SCAN predicts that TiC2 (P6/mmm) has a N(E) within ~0.2 eV of EF of 0.256 states/eV per atom and an average vF of 5.645 10⁵ m/s. PW91 gives elemental ruthenium (-1.6% biaxial strain in the (10-10) plane) a N(E) within ~0.2 eV of EF of 0.802 states/eV per atom, an average vF of 6.801 10⁵ m/s, an E(ε) − E(0) of 14.73 meV per atom and an average in-plane stress (σxx + σyy)/2 (tensile > 0) of -11.39 GPa. GGA-PBEsol gives KTiPBr (R3m, #160) a N(E) within ~0.2 eV of EF of 0.505 states/eV per atom, an average vF of 0.963 10⁵ m/s, a spin polarisation in the vicinity of the Fermi level of 91.28 % and a largest on-site spin moment of 0.767 Bohr magnetons. revPBE+D3(BJ) predicts that InGa2Sb2As (P3m1, #156) has a N(E) within ~0.2 eV of EF of 0.062 states/eV per atom. LAK predicts that HfNb2VC4 (R3m, #160) (+1% biaxial strain in the (0001) plane) has a N(E) within ~0.2 eV of EF of 0.399 states/eV per atom. GGA-PBE predicts that rhombohedral elemental antimony (R-3m, #166) (+0.5% uniaxial strain along [11-20]) (remark: doubtful) has a N(E) within ~0.2 eV of EF of 0.063 states/eV per atom. GGA-PBEsol predicts that TiMoCo6 (P-6m2) (-2.4% biaxial strain in the (0001) plane) has a N(E) within ~0.2 eV of EF of 0.891 states/eV per atom, an E(ε) − E(0) of 23.83 meV per atom and an average in-plane stress (σxx + σyy)/2 (tensile > 0) of -15.39 GPa. Experiment gives SrRuO3 (perovskite, Pnma) at ambient pressure an ordered moment of 1.4 μB (for Ru, neutron diffraction). PW91 gives cubic perovskite monostrontium ruthenate (at 12 GPa) (remark: not the ground state) a N(E) within ~0.2 eV of EF of 0.536 states/eV per atom, a spin polarisation in the vicinity of the Fermi level of 4.77 % and a largest on-site spin moment of 0.984 Bohr magnetons. PBE+rVV10L predicts that CsCl-type NiGa has a N(E) within ~0.2 eV of EF of 0.443 states/eV per atom and an average vF of 6.846 10⁵ m/s. LDA predicts that NbS2 (P63/mmc) has a N(E) within ~0.2 eV of EF of 0.832 states/eV per atom. GGA-PBE gives YNi2Si2 (I4/mmm, #139) (on the lattice of YPd2Si2) a N(E) within ~0.2 eV of EF of 0.697 states/eV per atom. GGA-PBEsol predicts that NbWMo (Fmm2, #42) (+1.2% biaxial strain in the (001) plane) has a N(E) within ~0.2 eV of EF of 0.489 states/eV per atom, an average vF of 7.911 10⁵ m/s, an E(ε) − E(0) of 5.316 meV per atom and an average in-plane stress (σxx + σyy)/2 (tensile > 0) of 4.691 GPa. LDA gives NbN (P63/mmc) (on the lattice of ZrN) a N(E) within ~0.2 eV of EF of 0.347 states/eV per atom. WC gives tetranickel nitride (P-43m, #215) a N(E) within ~0.2 eV of EF of 0.883 states/eV per atom. GGA-PBE predicts that TiNbRu4Al2 (R-3m, #166) has a N(E) within ~0.2 eV of EF of 0.563 states/eV per atom. LDA predicts that SnSi4C (P3m1) (+1.6% biaxial strain in the (0001) plane) has a N(E) within ~0.2 eV of EF of 0.153 states/eV per atom. GGA-PBEsol predicts that Ge2C (P-3m1, #164) has a N(E) within ~0.2 eV of EF of 0.211 states/eV per atom. GGA-PBEsol predicts that argentic fluoride (Fm-3m, #225) has a N(E) within ~0.2 eV of EF of 2.023 states/eV per atom and an average vF of 1.054 10⁵ m/s. LDA gives ZrTaTe4 (P-3m1) (+1.5% uniaxial strain along [11-20]) a N(E) within ~0.2 eV of EF of 0.549 states/eV per atom, an E(ε) − E(0) of 1.505 meV per atom and a σ_uniaxial (tensile > 0) of 1.312 GPa. r²SCAN predicts that YRu2Si2 (I4/mmm, #139) has a N(E) within ~0.2 eV of EF of 0.463 states/eV per atom. SCAN predicts that ordered Ta0.6Nb0.4C (Cm, #8) (on the lattice of Ta3Nb2N5) has a N(E) within ~0.2 eV of EF of 0.666 states/eV per atom. GGA-PBEsol predicts that Ag3Cu2NiAl2 (Amm2) has a N(E) within ~0.2 eV of EF of 0.345 states/eV per atom. LDA gives GaAl2 (P-3m1, #164) (-2.4% biaxial strain in the (0001) plane) a N(E) within ~0.2 eV of EF of 0.403 states/eV per atom and an E(ε) − E(0) of 8.828 meV per atom. GGA-PBEsol gives ordered W2Ga0.5Al0.5C (P-6m2, #187) (+1% uniaxial strain along [0001], other dimensions held) a N(E) within ~0.2 eV of EF of 0.577 states/eV per atom, an E(ε) − E(0) of 1.442 meV per atom and a σ_uniaxial (tensile > 0) of 3.555 GPa. GGA-PBE predicts that ordered Sr0.5Ca0.5CuO2 (I4/mmm, #139) (+1% biaxial strain in the (001) plane, other dimensions held) has a N(E) within ~0.2 eV of EF of 0.196 states/eV per atom and an E(ε) − E(0) of 2.312 meV per atom. PBE+D3(BJ) predicts that CdI2-type nickel ditelluride has a N(E) within ~0.2 eV of EF of 0.530 states/eV per atom, an average vF of 6.108 10⁵ m/s, a Hill-averaged shear modulus GH of 35.05 GPa, a VRH-averaged elastic modulus E of 90.15 GPa and a Poisson's ratio from the Hill-averaged bulk and shear moduli of 0.286. vdW-DF gives TiNbCN (R3m, #160) a N(E) within ~0.2 eV of EF of 0.379 states/eV per atom. GGA-PBEsol gives CoPd2Ni (Pmm2, #25) a N(E) within ~0.2 eV of EF of 1.067 states/eV per atom, an average vF of 2.961 10⁵ m/s, a spin polarisation in the vicinity of the Fermi level of -72.48 % and a largest on-site spin moment of 1.933 Bohr magnetons. LDA predicts that ZrTaNb2N4 (P3m1, #156) (+1.2% biaxial strain in the (0001) plane) has a N(E) within ~0.2 eV of EF of 0.231 states/eV per atom, an E(ε) − E(0) of 6.718 meV per atom and an average in-plane stress (σxx + σyy)/2 (tensile > 0) of 8.388 GPa. GGA-PBEsol predicts that B2 ScCu (Pm-3m) has a N(E) within ~0.2 eV of EF of 0.684 states/eV per atom, a directionally averaged bare plasma frequency of 5.210 eV and an orientationally averaged ρλ figure of merit of 9.561 10⁻¹⁶ Ω m². PBEsol+D3(BJ) gives LuGaSn (Imma, #74) a N(E) within ~0.2 eV of EF of 0.522 states/eV per atom. optB88-vdW gives CuPt-type GaSb0.5As0.5 (remark: doubtful) a N(E) within ~0.2 eV of EF of 0.037 states/eV per atom.